{"formula": "SrZrNb2O8", "sg": "C2, no. 5", "case": "Zr_i[0] center, 24-atom supercell", "xc": "GGA-PBE", "computed largest spacing between adjacent energy levels near the Fermi level [eV]": 2.307, "computed occupied-unoccupied gap [eV]": 0.100}
{"formula": "ordered W0.5Mo0.5Si2", "sg": "I41/amd, no. 141", "case": "(001) slab, film thickness 3.9 Å", "xc": "r2SCAN meta-GGA", "WF [eV]": 4.53}